[DFT (r2SCAN)] V2Se3 [P21/m]: lowest optical phonon at the zone centre (negative if imaginary) = 57.31 cm⁻¹
[DFT (PBEsol)] Ni2PtCo2 [I4/mmm, #139]: lowest optical phonon at the zone centre (negative if imaginary) = 100.4 cm⁻¹
[MACE-MPA-0 (machine-learned potential)] NiMoNb2 [P4/mmm, #123]: lowest optical phonon at the zone centre (negative if imaginary) = 97.36 cm⁻¹
[DFT (PBEsol)] V2PdAgS4 [P-3m1]: lowest optical phonon at the zone centre (negative if imaginary) = 41.29 cm⁻¹
[DFT (PBEsol)] ZnCuPdCa [R3m, #160]: lowest optical phonon at the zone centre (negative if imaginary) = 83.71 cm⁻¹
[PET-OMAD-S (machine-learned potential)] AlZn4Pt2Si [P-6m2, #187]: lowest optical phonon at the zone centre (negative if imaginary) = 50.41 cm⁻¹
[SevenNet-l3i5 (machine-learned potential)] FeIrCo4 [Pmmm] (remark: not the ground state): lowest optical phonon at the zone centre (negative if imaginary) = -140.0 cm⁻¹
[DFT (PBEsol)] CuIn2PSe2 [I-4m2]: lowest optical phonon at the zone centre (negative if imaginary) = 48.59 cm⁻¹